{"formula": "BiSb₃Se₂Te₃S", "sg": "#8", "xc": "PBE+D3(BJ)", "BiSb₃Se₂Te₄–BiSb₃Se₂S₄ mixing energy (Cm endmembers as reference) [meV per atom]": 12.30}